{"compound": "interstitial H in amorphous In-Ti oxide (In:Ti = 5:1)", "method": "HSE06 (relaxed in HSE06)", "remark": "a learned potential made the glass; not checked against measurements; some of its traps are shallow in r2SCAN, and may ionise in a larger cell", "std. dev. across sites of the relative energy of OH with two neighboring trapped electrons vs. the hydride (charge -1) [eV]": 0.40}